Simulation summary

crystal; space group; functional; remark; result
rhombohedral PtBe3Al2; R3m; r²SCAN; -; B_0 146 GPa
BiNiO3; P-1; Boltzmann equation in r²SCAN+U; without scattering by spins; "ratio of maximum to minimum directional lattice thermal conductivity at 300 K from the Boltzmann transport equation with r2SCAN+U 1.47; minimum over directions of the lattice thermal conductivity κ_l at 300 K from Boltzmann transport using r2SCAN with a Hubbard U correction 2.62 W/mK; r2SCAN+U direction-averaged lattice thermal conductivity κ_L at 300 K 3.18 W/mK"